DFT results

Calculations on HgZnS2 [P63mc] (+0.75% uniaxial strain along [1-100]) with Stillinger-Weber (force field) yield an average volume per atom of 22.4 Å³/atom. With rVV10, we obtain for SnGeTe2 [Pmn21] (-0.8% biaxial strain in the (010) plane) an a-axis lattice constant of 4.361 Å, a b lattice parameter of 12.29 Å, a lattice parameter c of 4.715 Å, a density of 5.866 g/cm^3, an average nearest-neighbor distance of 2.917 Å and a shortest Te–neighbor distance in the first coordination shell of 2.810 Å. Calculations on sodium hexafluoroantimonate(V) [Fm-3m, no. 225] with PET-OMAD-S (machine-learned potential) yield a longitudinal wave velocity of the polycrystalline aggregate of 3.358 km s⁻¹, a transverse elastic wave velocity in the polycrystal of 1.772 km s⁻¹ and a Debye temperature derived from elastic moduli of 221.9 K. With r²SCAN, we obtain for W2IrCo5 [Amm2] (remark: doubtful: it includes the strain energy of another functional's geometry) a ΔEf of 0.01 eV/atom. With mBJ, we obtain for Ga₄Cl₇ [R-3m, no. 166] an electron effective mass of 1.05 m₀. Calculations on ZrTiMn [Imma] with PBE yield a N(E) within ~0.2 eV of EF of 0.948 states/eV per atom. With SevenNet-l3i5 (machine-learned potential), we obtain for V₂Ti₃CN₄ [R3m, no. 160] (6 GPa) an average volume per atom of 9.1 Å³/atom. Calculations on NbVO₄ [P2₁/c, no. 14] (FM ordering) with PW91 yield a computed energy band gap of 0.00 eV. Calculations on CuGd₃SiS₇ [P6₃, no. 173] with PBE+U yield a largest on-site spin moment of 6.860 Bohr magnetons. Calculations on Hf₂PbBaO₆ [Pmm2, no. 25] (uniaxial strain ∥ [001]: +2.4%) with PBEsol yield an a-axis lattice constant of 4.110 Å, a b lattice parameter of 8.212 Å, a lattice parameter c of 4.247 Å, a density of 9.240 g/cm^3, an average nearest-neighbor distance of 2.171 Å and a shortest Ba–neighbor distance in the first coordination shell of 2.838 Å. Calculations on titania [P4₂/nmc, no. 137] (7.5 GPa) with HSE06 yield a computed energy band gap of 3.88 eV. As measured, TiO2 (phase not stated) at ambient pressure has a band gap of 3.0 eV (298 K). With r²SCAN, we obtain for GeSi₃ [C2/m, no. 12] (1 GPa) a maximum distance from Ge to its first-shell neighbors of 2.431 Å and a relative change in volume ΔV/V0 of -1.066 %. Calculations on manganese arsenide [P6₃/mmc, no. 194] (same cell size and shape as MnSb) with AM05 yield a computed energy band gap of 0.00 eV. In the lab, unstrained MnAs (P63/mmc) shows a band gap of 0 eV (metallic, no gap). With PBEsol, we obtain for Cd₃PBi [Cmme, no. 67] (0.5 GPa) an a-axis lattice constant of 7.637 Å, a b lattice parameter of 10.59 Å, a lattice parameter c of 6.316 Å, a density of 7.505 g/cm^3, an average nearest-neighbor distance of 2.688 Å and a shortest Bi–neighbor distance in the first coordination shell of 3.005 Å. With PBEsol, we obtain for GaYO₃ [R-3, no. 148] (R-3 ordering, 43% unlike pairs) an electron effective mass of 0.30 m₀. Calculations on CrVO4-type ferric vanadate (same cell size and shape as FePO₄) with r²SCAN yield a total magnetic moment per atom of 0.83 Bohr magnetons per atom.